DFT results

compound; case; functional; remark; solute binding energy relative to a substitutional site in bulk Rh, negative if bound [eV]
chromium impurity at the CSL Σ5 (210)[001] symmetric tilt boundary in fcc rhodium; substituting for Rh 1.1 Å from the boundary plane, one solute atom per 0.81 nm²; r2SCAN meta-GGA; this method missed its lab check; -0.09